{"compound": "bare Ru(0001)", "system": "band of the symmetric Ru-O stretch of O bonded to C and two Ru (mixed with the skeletal bend at Ru bonded to O and 9 Ru; one mode per cell) at the reacting site after the step OMe* → H2C=O* + H* (earlier: OMe is adsorbed alone), 1.0 nm² cell", "method": "DFT-PBEsol", "remark": "the product may have lower forms", "avg. bond length (stretching bonds) [Å]": 2.118}
{"compound": "hydroxylated α-cristobalite SiO₂(101) (single silanols, 4.9 OH/nm²)", "system": "band of the Si-O stretch of O bonded to Ga and Si (mixed with the Ga-O stretch of O bonded to Ga and Si; one mode per cell) at the reacting site before the step Ga-O-H* + HfCl4 → Ga-O-HfCl3* + HCl (earlier: GaMe3 binds at O-H and loses Me as CH4, then H2O replaces the grafted group's Me with OH, releasing CH4 (twice)), simulation cell of 1.6 nm²", "method": "DFT-PBEsol", "remark": "another conformer than in r2SCAN+rVV10", "avg. bond length (stretching bonds) [Å]": 1.603}
{"compound": "hydroxylated m-HfO₂(-111) with 2.3 terminal and 2.3 bridging OH groups per nm²", "system": "band of the antisymmetric C-H stretch of CH2 bonded to Al and C (mixed with the antisymmetric C-H stretch of CH3 bonded to C; one mode per cell) at the reacting site after the step O-H* + AlEt3 → O-AlEt2* + C2H6, simulation cell of 1.3 nm²", "method": "DFT-PBEsol", "remark": "the product may have lower forms", "avg. bond length (stretching bonds) [Å]": 1.108}
{"compound": "amorphous Al2O3 with 7.2 OH per nm²", "system": "band of the symmetric Al-O stretch of OH bonded to two Al (one mode per cell), 1.1 nm² cell", "method": "r2SCAN+rVV10", "remark": "one small patch, and a learned potential made the glass", "avg. bond length (stretching bonds) [Å]": 1.838, "Cartesian interatomic force constant along the bond [eV/Å²]": 9.5}